{"compound": "RuAl", "space_group": "No. 221", "system": "anti-site disordering, Bragg–Williams S = 0.00 (1 perfect order, 0 complete disorder), ferromagnetic initial moments, no thermal vibrations, orientationally averaged", "method": "PBEsol + Kubo-Greenwood", "remark": "not checked against measurements; a cell changed shape, which a film might not allow; it may no longer have this structure; relaxed without spin", "ρ0↑ (↑ = spin parallel to the starting moments) [μΩ·cm]": 370, "spin-down residual resistivity (spin antiparallel to the initial moments) [μΩ·cm]": 370}